Calculated properties

| Compound | Symmetry | System | experiment | Functional | Remark | Result |
|---|---|---|---|---|---|---|
| Ta3Hf2MnSb2 | Pm, monoclinic | - | - | GGA-PBE | - | atomic volume 18.8 Å³ per atom |
| Fe2Co2Pd3Ni | P2/m | - | - | GGA-PBE | - | cell parameter a 4.587 Å; length of lattice vector b 2.644 Å; c lattice constant 8.715 Å; ρ 9.687 g/cm^3; mean nearest-neighbour distance 2.577 Å; interaxial angle β in the conventional cell 99.84 degrees |
| 6H-SiC | P63mc | - | Debye temperature 1200 K (6H, 300 K) | PBE+D3 | - | elastic-constant Debye temperature TD 1150 K |
| rock-salt SrTe | Fm-3m | -0.8% biaxial strain in the (001) plane | - | GGA-PBE | - | atomic volume 37.2 Å³ per atom |
| Y2CuGa8 | P4/mmm, tetragonal | - | - | GGA-PBE | - | atomic volume 18.9 Å³ per atom |
| CuInW2O8 | C2/c | +4.5% shear strain between [001] and [010] | - | GGA-PBEsol | - | direction-averaged hole mass mh (harmonic mean) 1.497 mₑ; strain energy per atom 4.784 meV/atom; stress in shear 2.944 GPa |
| AgInPCl | P3m1 | - | - | GGA-PBEsol | without LO-TO splitting | top zone-centre optical mode 338 1/cm |
| Ta3Ge2Si4 | C2 | -2% uniaxial strain along [100] | - | PET-OMat-S (machine-learned potential) | - | atomic volume 15.1 Å³ per atom |
| wurtzite BeS | - | - | - | GGA-PBEsol | - | lowest zone-center optical phonon frequency (negative if imaginary) 156.8 1/cm; ⟨ε∞⟩ 5.407 |
| CoZnTe2 | R3m, rhombohedral | - | - | r2SCAN+rVV10 | - | density of states within about 0.2 eV of the Fermi energy 0.463 states/eV per atom; average Fermi velocity 3.269 10⁵ m/s; DOS spin polarization near EF -30.46 %; maximum spin magnetic moment on a single atom 2.002 μB |
| LiF2H | R-3m, rhombohedral | -2% (0001) biaxial strain | - | GGA-PBE | without LO-TO splitting | top zone-centre optical mode 1656 1/cm |
| TaVSe5 | I4mm, tetragonal | - | - | r²SCAN | doubtful: it includes the strain energy of another functional's geometry | formation energy per atom -0.30 eV atom⁻¹ |